Calculated properties

When the (100) facet of Ti2VO6 (Pnnm, no. 58) (7.0 Å film) is calculated with GGA-PBEsol, the total magnetic moment per atom is 0.11 μ_B/atom.